DFT results

RPBE run on tetragonal ordered Hf0.5Ti0.5N [P4/mmm, #123], (110) slab, 8.8 Å thick layer finished: density of states within about 0.2 eV of the Fermi level = 0.517 states/eV per atom
GGA-PBE run on trigonal ordered Ta0.5Nb0.5N [P-3m1, #164], (10-10) slab, 5.0 Å thick layer finished: density of states within about 0.2 eV of the Fermi level = 0.596 states/eV per atom
GGA-PBEsol run on face-centered cubic Ti, (001) slab, 10.1 Å thick layer finished: density of states within about 0.2 eV of the Fermi level = 1.930 states/eV per atom
GGA-PBE run on PtPdSi2 [Pmn21], (010) surface, 5.6 Å film finished: density of states within about 0.2 eV of the Fermi level = 0.579 states/eV per atom
r²SCAN run on monoclinic Rh3Co2Al5 [C2/m, #12], (100) slab, 12.0 Å thick layer finished: density of states within about 0.2 eV of the Fermi level = 0.434 states/eV per atom
GGA-PBEsol run on monoclinic WP2 [C2/m, #12] finished: density of states within about 0.2 eV of the Fermi level = 0.274 states/eV per atom
GGA-PBE run on InSc2N3, (10-10) surface slab, parent-cubic {211} orientation, thickness of about 11 Å, with replacement of the outermost nitrogen by arsenic finished: density of states within about 0.2 eV of the Fermi level = 0.258 states/eV per atom
r²SCAN run on tetragonal Ir2NiSi6 [I4/mmm, #139] finished: density of states within about 0.2 eV of the Fermi level = 0.249 states/eV per atom
GGA-PBE run on hcp Y [P63/mmc, #194], (0001) slab, 8.4 Å thick layer finished: density of states within about 0.2 eV of the Fermi level = 2.205 states/eV per atom
GGA-PBE run on C54-TiSi2, (100) slab, 3.6 Å thick layer finished: density of states within about 0.2 eV of the Fermi level = 0.712 states/eV per atom
GGA-PBEsol run on orthorhombic Ru2NiSi6 [Immm, #71], (100) slab, 5.8 Å thick layer finished: density of states within about 0.2 eV of the Fermi level = 0.472 states/eV per atom
GGA-PBEsol run on hexagonal TaP [P-6m2, #187], (11-20) slab, 13.1 Å thick layer finished: density of states within about 0.2 eV of the Fermi level = 0.419 states/eV per atom
GGA-PBE run on orthorhombic CoCuSi2 [Pmn21, #31], (010) slab, 15.6 Å thick layer finished: density of states within about 0.2 eV of the Fermi level = 0.424 states/eV per atom
r²SCAN+SOC run on HfTiB2 [Pmn21], (100) surface, 9.4 Å film finished: density of states within about 0.2 eV of the Fermi level = 0.525 states/eV per atom
GGA-PBEsol run on orthorhombic ordered Zr0.5Ti0.5Si [Pmn21, #31], (010) slab, 13.4 Å thick layer finished: density of states within about 0.2 eV of the Fermi level = 0.554 states/eV per atom
GGA-PBE run on hexagonal WTiSi2 [P-6m2, #187], (010) slab, 4.5 Å thick layer finished: density of states within about 0.2 eV of the Fermi level = 0.995 states/eV per atom